Calculated properties

Formula  Symmetry  System  Functional  Remark  Result
(Zn, Sn)-codoped w-GaN with Zn on 16.7% and Sn on 16.7% of cation sites  -  stress-free, one quasi-random Ga32Zn8Sn8N48 cell  HSE06 hybrid DFT  the same calculation in r2SCAN+rVV10 missed its lab check  electronic dielectric constant in the basal plane 5.53; high-frequency dielectric constant parallel to the c axis 5.70
interstitial O in amorphous InGaZnO4 (cooled at 3 K/ps)  -  at a site where it rests at charge 0 as a peroxide ion, with O bonded to Ga at 1.89 Å, Zn at 2.01 Å, Ga at 2.27 Å, and O bonded to Ga at 1.96 Å, Zn at 2.26 Å  DD-PBE0  a learned potential made the glass; not checked against measurements, and a related check on crystals missed; a single hole may be bound too weakly; one site in one model  E_CBM - E(1-/0) 1.45 eV; E_CBM - E(2-/1-) 1.35 eV; E(1-/0) - E_VBM 2.07 eV; E(2-/1-) - E_VBM 2.18 eV
benzotriazole adsorbed on bare CoSi2(111), ending in a Si-Co-Si trilayer  -  coverage 0.91 per nm², intact  vdW-DF2  not checked against measurements  adsorption energy (negative if bound) -0.51 eV
polar o-phase (Pca21) Hf0.5Zr0.5O2 (110) film with 8 layers of metal ions and vacuum on both sides  -  polar axis c, Hf and Zr in alternate planes, with 3 H2O taken up on each face per 37 Å² cell  one-shot HSE06 on r2SCAN+rVV10 orbitals and geometries  this method missed its lab check; sensitive to the arrangement of H; the k-mesh can miss a band edge  E_vac − E_VBM(bulk) averaged over both surfaces 6.60 eV
O_i defect in amorphous Ga-Zn oxide, cation ratio Ga:Zn = 5:1  -  charge -1, with O bonded to Ga at 1.88 Å, Ga at 1.98 Å  r2SCAN meta-GGA  a learned potential made the glass  Bader charge on that O atom -1.01 e
gaseous Zr(OH)(OMe)3  -  -  PBE0-D3(BJ)  -  μ 0.17 D; HOMO eigenvalue -7.56 eV; theoretical HOMO–LUMO gap 7.26 eV; zero point energy 355.4 kJ/mol; standard-state entropy at 298 K 518 J/(mol K); strongest IR band position (harmonic) 1214 cm⁻¹
amorphous InGaZnO_x (In/Ga/Zn molar ratio 3/1/2)  -  O atom (neighbours Zn at 1.97 Å (which has 4 O), In at 2.10 Å (6 O), In at 2.16 Å (5 O), In at 2.31 Å (5 O)), defect-free, quenched sample 1, 1 eV broadening, energy scale calibrated to ZnO's measured peak  r2SCAN with half a core hole  not checked against measurements; a learned potential made the glass  σ_peak (O K-edge absorption, 1st of 2 peaks) 1.14 Mb; O K-edge XAS intensity at the top of peak 2 of 2 (as a cross section) 0.99 Mb
amorphous In-Ga-Zn oxide (In:Ga:Zn = 1:3:6)  -  O atom (bonded to 4 Zn; 3.84 Å from the defect) at interstitial H (charge +1; as a hydroxyl; nearest metals Zn at 2.5 Å, Zn at 2.7 Å, In at 2.7 Å, Zn at 2.7 Å and Ga at 2.8 Å)  r2SCAN meta-GGA  such values missed their lab check; a learned potential made the glass; includes a lasting rearrangement of the glass  ¹⁷O QCC (C_Q) 1.85 MHz; electric-field-gradient (EFG) asymmetry η 0.87
surface decomposition of MoOCl3* to MoCl3* + O* on the Si termination of Mo3Si(110)  -  -  r2SCAN+rVV10//rev-vdW-DF2  this method puts whole depositions too far uphill  energy change of the surface reaction, each species adsorbed on its own -0.08 eV
α-cristobalite SiO2(101) with 4.9 single silanols per nm²  -  reaction O-AlMe(OiPr)* → O-AlMe(OH)* + MeCH=CH2 (alkene elimination; following O-H* + AlMe2(OiPr) → O-AlMe(OiPr)* + CH4; the grafted Al is bonded to one O and one OH of the surface), 1.63 nm² cell  r2SCAN+rVV10  -  zero-point correction to the activation barrier -0.17 eV; zero-point vibrational energy (ZPVE) correction to the reaction energy for forming the separated products -0.14 eV
isolated slab of 8 cation layers cleaved from bulk rutile TiO2 (P42/mnm) along the (100) plane  -  bare  HSE06 on r2SCAN+rVV10 geometries  not checked against measurements; the k-mesh can miss a band edge  E_vac − E_CBM(bulk) averaged over both faces 5.08 eV
α-Al2O3  R-3c  C on Al's site next to a vacancy of Al, charge +2, spin 2, about C1 symmetry, nucleus: O with 3 Al at 1.87 to 1.94 Å, 5.07 Å from the atom with the most spin, mean of 2 alike  HSE06 hybrid DFT  the ground state is unsure  net p-electron spin within the atom's projector augmented-wave sphere 0.636 electrons
amorphous SiOₓ with x = 1.5 (modelled as Si44O66)  -  one H2 molecule, at one cell's bottleneck, in a ring of 8 Si and 7 O atoms, centred 1.86 Å from the nearest atom of the undisturbed glass, closest contact H to O 2.23 Å  r2SCAN+rVV10  the glass is a bond-switching model  jump distance 3.1 Å; maximum net host-atom displacement Δr_max for the jump 0.3 Å; diffusion barrier of that individual hop from its less stable site, with coarser settings 0.41 eV; single-jump Ea from the more stable side (coarser settings) 0.41 eV
F-doped 180° (100) domain wall (F on the O site) in the polar orthorhombic Pca2_1 phase of Hf0.5Zr0.5O2  -  with the tetragonal pattern reversed and the polar layers in register, cations ordered in planes that alternate along c, charge +1, defect at (0.25, 0.75, 0.25) of the non-polar parent's cell, 3-fold O site, one defect per 51 Å² of wall, wall moving with oxygen crossing the cation plane  r2SCAN on r2SCAN+rVV10 geometries  not checked against measurements; uncorrected for its images' field, which can attract the wall  barrier to the wall stepping through the defect in the more favourable direction 0.004 eV; energy barrier for the domain wall to step through the defect in the harder direction 0.291 eV; largest overall uphill energy for the domain wall to get past the defect, easier of the two directions 0.416 eV; highest overall energy barrier for domain-wall motion past the defect in the harder direction 0.429 eV
aminated monoclinic HfO2(001), with 3.8 bridging NH2 and 3.8 bridging OH per nm²  -  etch step HF(g) → F (on 1 Hf) + H (on 1 O) (HF splitting its H-F bond, starting over Hf and O), 1.06 nm² cell  rev-vdW-DF2//r2SCAN+rVV10  not checked against measurements; the surface is metastable, as it has a lower form  reaction energy relative to the separated reactants -1.10 eV; ΔE of the same dissociation (separated reactants → most stable product found, not necessarily bonded as written) -1.26 eV
fourth transition state in the aqueous cleavage of the Si-N bond of Si(NH2)3-N(SiH3)2 (a cluster model of silicon nitride) by NH2OH (by its O)  -  3 further explicit waters, etchant at 1 mol/L, associative path; at this point: Si-N breaks  B3LYP-D4/C-PCM  -  Si–N(leaving group) distance 2.804 Å; imaginary-mode frequency νi (magnitude) 92 cm⁻¹
F on O's site in amorphous In-Ga-Zn oxide (In:Ga:Zn = 4:2:3)  -  charge +1, as a fluoride ion, with F bonded to Ga at 2.00 Å, In at 2.20 Å, In at 2.35 Å  r2SCAN meta-GGA  a learned potential made the glass  highest harmonic frequency from a partial Hessian of the defect atoms only 399 cm⁻¹; Bader charge on that F atom -0.80 e
3C-SiC  -  gallium-for-carbon substitution, charge +2, 3 unpaired electrons, no free-carrier scattering, 1e20 defects/cm³, 300 K, relaxation-time approximation  r2SCAN + T-matrix and Boltzmann transport  this method missed its lab check on dopants that give free carriers; the defect's scattering is probably a little low; leaves out scattering by the defect's spin or reorientation; may not be converged in the phonon mesh  phonon frequency f_50 at 50% of the accumulated κph 2.0 THz; mean free path below which phonons carry 50% of the heat 2400 nm
Fe  #229  in tension along [111], other stresses relaxed  DFT (PBEsol)  -  elastic modulus E in the small-strain limit 335 GPa
Mo  #229  freestanding (110) thin film (t = 1.12 nm), 5 atomic layers  PBEsol on rescaled r2SCAN geometries  this method missed its lab check on elements' work functions  workfunction ϕ 4.60 eV
CH3N(CH2)CH2CH(CH3)O adsorbed on Ni-terminated δ-Ni2Si(100) (axes b < a < c)  -  -  RPBE//rev-vdW-DF2  the same calculation in rev-vdW-DF2 missed its lab check  E_f (vs. CH4(g), NH3(g), H2O(g), H2(g)) 5.95 eV
gaseous RhClBr2  -  name: dibromochlororhodium  PBE0-D3(BJ)//ωB97X-D3(BJ)  not checked against measurements; a ground state's spin is unsure; not a one-electron transition, so may not be a spectrum's first strong band  E(neutral) − E(anion) at the anion's equilibrium geometry 4.45 eV
ZB InP  -  selenium-for-phosphorus substitution, charge +1, no free-carrier scattering, 1e20 defects/cm³  HSE06 (partly with r2SCAN force constants) + T-matrix and Boltzmann transport  the same calculation in r2SCAN missed its lab check on dopants that give free carriers  LTC at room temperature with the defect modelled solely by its mass difference ΔM 52.0 W/(m·K)
surface reaction CH2C(O)O(ads) + O(ads) → CHC(O)O(ads) + OH(ads) on Ir(111)  -  -  RPBE//rev-vdW-DF2  not checked against measurements  energy change of the surface reaction, each species adsorbed on its own 0.13 eV